DFT results

LiRhPtAs in P4/nmm / r2SCAN meta-GGA / crystal density 11.61 g/cm^3 / ΔE vs. competing phases 174 meV per atom / cohesion energy 4.32 eV per atom / total DOS at the Fermi energy 0.51 per eV per atom
Cr2 Ni1 S4 in I4_1/amd, No. 141 / r2SCAN+rVV10 / crystal density 4.15 g/cm^3 / total DOS at the Fermi energy 0.493 per eV per atom
Au1 Ba1 In2 in Cmcm, No. 63 / DFT (PBE) / crystal density 7.98 g/cm^3 / ΔE vs. competing phases 19 meV per atom / cohesion energy 2.92 eV per atom / total DOS at the Fermi energy 0.53 per eV per atom
KBaW2O6 in P4/mmm / r2SCAN meta-GGA / crystal density 8.38 g/cm^3 / ΔE vs. competing phases 83 meV per atom / cohesion energy 6.06 eV per atom / total DOS at the Fermi energy 0.15 per eV per atom